- β-AgBiSe<sub>2</sub>, silver-on-bismuth antisite defect: r2SCAN with HSE06 band edges (remark: further charges may be stable) acceptor ionization energy (-/0) 0.00 eV, charge-state transition level (-/0) under the CBM 0.72 eV, charge-state transition level (2-/-) referenced to the VBM 0.00 eV, charge-state transition level (2-/-) under the CBM 0.72 eV
- Ba<sub>2</sub>CaTeO<sub>6</sub> (space group Fm-3m, no. 225), vacancy on the tellurium sublattice: DD-RSH-CAM (remark: further charges may be stable) charge-state transition level (2-/0) referenced to the VBM 3.65 eV, charge-state transition level (2-/0) under the CBM 3.24 eV, charge-state transition level (5-/2-) referenced to the VBM 4.33 eV, charge-state transition level (5-/2-) under the CBM 2.56 eV, charge-state transition level (6-/5-) referenced to the VBM 4.80 eV, charge-state transition level (6-/5-) under the CBM 2.09 eV
- gallium aluminum nitride (GaAl<sub>2</sub>N<sub>3</sub>) (space group Cm, no. 8), vacancy on the gallium sublattice, at (0.33, 0, 0.66), Wyckoff 2a: r2SCAN with HSE06 band edges acceptor ionization energy (-/0) 1.98 eV, charge-state transition level (-/0) under the CBM 2.70 eV, charge-state transition level (3-/2-) referenced to the VBM 3.12 eV, charge-state transition level (3-/2-) under the CBM 1.57 eV
- Ba<sub>2</sub>GeSb<sub>4</sub>S<sub>10</sub> (space group P4<sub>2</sub>/mbc, no. 135), tin substituting for antimony, Wyckoff position 8h (0.13, 0.41, 0): r2SCAN+rVV10 with HSE06 band edges (remark: further charges may be stable) acceptor ionization energy (-/0) 0.38 eV, charge-state transition level (-/0) under the CBM 1.48 eV
- zinc beryllium selenide (ZnBeSe<sub>2</sub>) (space group I-42d, no. 122), lithium substituting for zinc: HSE (remark: further charges may be stable) acceptor ionization energy (-/0) 0.10 eV, charge-state transition level (-/0) under the CBM 3.51 eV
- lanthanum bismuth telluride (LaBi<sub>3</sub>Te<sub>6</sub>) (space group P2<sub>1</sub>/m, no. 11), vacancy on the tellurium sublattice, 2e site (0.12, 0.25, 0.48): r2SCAN+rVV10 with HSE06 band edges (remark: further charges may be stable) charge-state transition level (0/2+) referenced to the VBM 0.41 eV, charge-state transition level (0/2+) under the CBM 0.71 eV
- monoclinic HfO2 (space group P21/c), Al on Hf's site next to Y on Hf's site: PBE0 (remark: the host may rearrange around Al_Hf–Y_Hf(0)) charge-state transition level (2-/0) referenced to the VBM 1.85 eV
- Pr2(HPO3)3·H2O (space group P21/c), N on O's site, site 4e at 0.34 0.12 0.8: HSE (remark: 4f levels left out) charge-state transition level (0/+) referenced to the VBM 2.34 eV, donor ionization energy (0/+) 5.09 eV, acceptor ionization energy (-/0) 3.35 eV, charge-state transition level (-/0) under the CBM 4.08 eV
- Rb2SrThS4 (space group P2/m), Rb on Sr's site: r2SCAN+rVV10 with HSE06 band edges (remark: further charges may be stable) acceptor ionization energy (-/0) 0.81 eV, charge-state transition level (-/0) under the CBM 2.39 eV
- Mg<sub>3</sub>BN<sub>3</sub> (space group P4/mmm, no. 123), boron-on-nitrogen antisite defect, Wyckoff site 2g, x = 0, y = 0, z = 0.33: r2SCAN with HSE06 band edges (remark: further charges may be stable) charge-state transition level (2-/-) referenced to the VBM 0.75 eV, charge-state transition level (2-/-) under the CBM 0.51 eV
- epsilon-Ag2V4O11 (space group C2/m), Mo on V's site, site 4i at 0.15 0 0.15: r2SCAN with HSE06 band edges charge-state transition level (0/+) referenced to the VBM 1.87 eV, donor ionization energy (0/+) 0.03 eV
- wurtzite-derived Zn<sub>3</sub>WN<sub>4</sub>, interstitial nitrogen: HSE (remark: further charges may be stable) acceptor ionization energy (-/0) 2.56 eV, charge-state transition level (-/0) under the CBM 1.28 eV
- ordered Hg<sub>0.25</sub>Cd<sub>0.75</sub>Te (space group P-4m2, no. 115), vacancy on the mercury sublattice: r2SCAN+rVV10 with HSE06 band edges acceptor ionization energy (-/0) 0.32 eV, charge-state transition level (-/0) under the CBM 0.79 eV, charge-state transition level (2-/-) referenced to the VBM 0.44 eV, charge-state transition level (2-/-) under the CBM 0.67 eV
- orthorhombic LaS<sub>2</sub>, arsenic substituting for sulfur, Wyckoff 4c, x = 0.39, y = 0.25, z = 0.14: r2SCAN with HSE06 band edges (remark: further charges may be stable) charge-state transition level (-/+) referenced to the VBM 0.38 eV, charge-state transition level (-/+) under the CBM 0.92 eV
- SiO<sub>2</sub> (space group I-42d, no. 122), boron substituting for silicon: r2SCAN with HSE06 band edges (remark: further charges may be stable) acceptor ionization energy (-/0) 3.38 eV, charge-state transition level (-/0) under the CBM 4.33 eV
- cesium magnesium hydride (Cs<sub>4</sub>Mg<sub>3</sub>H<sub>10</sub>) (space group Cmce, no. 64), copper interstitial: r2SCAN with HSE06 band edges (remark: further charges may be stable) acceptor ionization energy (-/0) 3.55 eV, charge-state transition level (-/0) under the CBM 0.72 eV